Simulation summary

Within r²SCAN on HSE06 geometries, Ag on Ti's site in rutile TiO2 in P42/mnm (charge -2, spin 1/2, about C2h symmetry, nucleus: Ti with 6 O at 1.85 to 2.00 Å, 3.58 Å from the atom with the most spin, mean of 4 alike) (remark: not checked against measurements) is found to have a nuclear quadrupole coupling constant C_Q of ⁴⁷Ti of -30.3 MHz.

Within DD-PBE0 on HSE06 geometries, a pair made of a substitutional Ti impurity at the Zr site and a substitutional Sc impurity at the Zr site in m-ZrO2 (charge 0, spin 1/2, about C1 symmetry, nucleus: Ti with 7 O at 1.81 to 2.44 Å, part of the defect, 4.21 Å from the atom with the most spin) (remark: not checked against measurements; a lower, rearranged state exists) is found to have a nuclear quadrupole coupling constant C_Q of ⁴⁷Ti of 20.3 MHz.

Within r²SCAN on HSE06 geometries, a pair made of a substitutional Ti impurity at the Al site and a substitutional S impurity at the N site in AlN (charge +1, spin 1/2, about Cs symmetry, nucleus: Ti with 4 N at 1.91 to 2.38 Å and 1 S at 2.36 Å, part of the defect and with the most spin) (remark: not checked against measurements) is found to have a nuclear quadrupole coupling constant C_Q of ⁴⁷Ti of -28.7 MHz.

Within DD-PBE0 on HSE06 geometries, Si on C's site next to Ti on Si's site in 4H-SiC in P63mc (4H polytype, charge -1, spin 1/2, on the quasi-cubic site of C and the quasi-cubic site of Si, about Cs symmetry, nucleus: Ti with 4 C at 1.98 to 2.36 Å and 3 Si at 2.35 to 2.64 Å, part of the defect and with the most spin) (remark: not checked against measurements) is found to have a nuclear quadrupole coupling constant C_Q of ⁴⁷Ti of -11.2 MHz.